Calculated properties

With mBJ, we obtain for GaAl5SbAs5 (Pm, #6) a harmonic mean of the directional hole effective masses of 0.317 m₀.
Calculations on the (111) facet of vacancy-ordered double perovskite cesium tellurium iodide (t_film = 20.1 Å) with LDA (remark: doubtful: it includes the strain energy of another functional's geometry) yield a surface energy per unit area of 0.10 J m⁻².